First-principles data

Sc4GaSnC2 (P-6m2) was studied in r2SCAN, where its Drude plasma frequency equals 4.53 eV, its r.m.s. Fermi speed equals 9.62 ×10⁵ m/s, its bulk resistivity × electron mean free path equals 23.5 ×10⁻¹⁶ Ω m², its lowest plasma frequency ωp equals 0.29 eV, its largest principal plasma frequency equals 5.54 eV and its ρ0λ along the best axis equals 15.7 ×10⁻¹⁶ Ω m². Within r2SCAN shifted to the HSE06 gap, La6O8Se (R-3) is found to have an ordinary refractive index at 589 nm of 2.16 and a refractive index for 589 nm light polarised parallel to the c-axis of 2.14. NaHg2UCl6 (Fm-3m) was studied in r2SCAN+U, where its hull distance equals 152 meV per atom and its density equals 4.60 g cm⁻³. K3Y(BO3)2 (P-3m1) was studied in HSE06, where its computed E_gap equals 4.60 eV. Within r2SCAN+rVV10, CeAm2Po3 (Immm) is found to have a total magnetic moment per atom of 0.00 Bohr magnetons per atom. Nb2V3Mo (R-3m) was studied in r2SCAN, where its Nb-site Vzz equals -1.07 ×10²¹ V/m², its Nb quadrupolar asymmetry parameter ηQ equals 0.00, its magnitude of the Nb quadrupole coupling constant equals 8.26 MHz, its highest NQR transition frequency for Nb equals 1.38 MHz, its V-site Vzz equals 1.44 ×10²¹ V/m² and its V quadrupolar asymmetry parameter ηQ equals 0.38. Within r2SCAN, Nd2MgRuO6 (P2_1/c) is found to have a conduction-band effective mass 14° off the bc-plane normal of 9.3 m_e, an electron effective mass along a direction 14° from [001] of 12 m_e and an electron m* (∥ b) of 20 m_e. CrSbSe3 (P21/m) was studied in r2SCAN+rVV10, where its magnitude of the Sb quadrupole coupling constant equals 158 MHz and its highest NQR transition frequency for Sb equals 46.8 MHz. Ti2(PO4)2(SO4) (Cc) was studied in HSE06, where its computed E_gap equals 4.38 eV. Within r2SCAN, Sr6Si5N2 (Pmmn) is found to have an avg. Bader vol. (Sr) of 20.6 Å³, an avg. Bader vol. (Si) of 31.2 Å³ and an avg. Bader vol. (N) of 20.6 Å³. Within r2SCAN, Au5Zn (P4/mmm) is found to have an E_form of -0.08 eV/atom. Within r2SCAN, Ti3Rh4Au (P4/mmm) is found to have an E_form of -0.71 eV/atom.